First-principles data

[r2SCAN+rVV10, quasi-harmonic to first order] Nb3Te4Se2 [C2/m]: average linear thermal expansion coefficient from 300 to 1000 K calculated with r2SCAN = 16.4 10⁻⁶/K, r2SCAN thermal pressure coefficient at 300 K = 1.58 MPa/K, r2SCAN-calculated mean Grüneisen constant at 300 K = 1.00, direction-averaged linear expansion coefficient α_L(300 K) computed with the r2SCAN functional = 15.7 10⁻⁶/K